Simulation summary

Compound & Case & Functional & Remark & Length of the new B-N bond in the product [Å] \\
\hline
GaN(0001) surface with spectator H adatoms away from the reaction site & reaction B(C2H5)3(g) + NH2* → NH(B(C2H5)2)* + C2H6(g) (exchange with a surface group; the two bonds swap partners) at a surface Ga atom, three out of four top-layer atoms carry H, as does an Ga next to the site, 1.05 nm² simulation cell & r2SCAN+rVV10 & the surface rearranged as it relaxed & 1.42 \\